Computed values

The Sn(Zr) defect in monoclinic zirconium(IV) oxide in P2_1/c (charge -1, spin 1/2, about C1 symmetry, nucleus: Zr with 7 O at 2.07 to 2.27 Å, 3.52 Å from the atom with the most spin) was studied in DD-PBE0 on HSE06 geometries (remark: this charge is never the stable one; the isotropic part lacks core polarization), where its ⁹¹Zr dipolar hyperfine term T (A∥ = a_iso + 2T) equals 0.34 MHz.